Computed values

Task: estimate the r2SCAN+rVV10 result for the (110) surface of Mg7Au2In (space group P4/mmm).
Answer: specific surface energy 0.91 J m-2

Task: estimate the r2SCAN+rVV10 result for a (010) slab of H₂NaP (space group #15).
Answer: specific surface energy 0.19 J m-2

Q: What does r2SCAN+rVV10 give for a (121) slab of Br₂ClINb (space group #71) (remark: may be polar)?
A: The specific surface energy is 0.30 J m-2.

Task: estimate the DFT-r2SCAN result for a (11-20) slab of Bi₂PtZr₆ (space group #189).
Answer: specific surface energy 1.45 J m-2

Task: estimate the DFT-r2SCAN result for a (11-20) slab of hexagonal MnSb.
Answer: specific surface energy 0.92 J m-2

Q: What does DFT-r2SCAN give for a (11-20) slab of Ba₂O₆PrSb (space group #148)?
A: The specific surface energy is 1.10 J m-2.

Task: estimate the r2SCAN+rVV10 result for a (111) slab of Li₂Se₃Sn (space group #9).
Answer: specific surface energy 0.48 J m-2

Q: What does DFT-r2SCAN give for a (11-26) slab of S₆Ti₃V (space group #148)?
A: The specific surface energy is 0.65 J m-2.

Task: estimate the DFT-r2SCAN result for a (121) slab of CoMgNi (space group #74).
Answer: specific surface energy 1.83 J m-2

Q: What does DFT-r2SCAN give for a (2-1-13) slab of N₆TiY₈ (space group #148)?
A: The specific surface energy is 1.14 J m-2.

Q: What does DFT-r2SCAN give for a (100) slab of Ca₃O₄Sr (space group #221)?
A: The specific surface energy is 0.68 J m-2.

Task: estimate the DFT-r2SCAN result for a (001) slab of Ba₃O₇Ti₂ (space group #139).
Answer: specific surface energy 0.40 J m-2

Task: estimate the DFT-r2SCAN result for a (01-18) slab of Fe₆GeV (space group #166).
Answer: specific surface energy 2.22 J m-2

Q: What does DFT-r2SCAN give for the (130) surface of ZnZr6N4 (space group Cmcm)?
A: The specific surface energy is 1.65 J m-2.

Q: What does DFT-r2SCAN give for a (001) slab of orthorhombic Ca₂Sn?
A: The specific surface energy is 0.70 J m-2.

Q: What does DFT-r2SCAN give for a (001) slab of Al₃N₅Ra₃ (space group #15)?
A: The specific surface energy is 0.63 J m-2.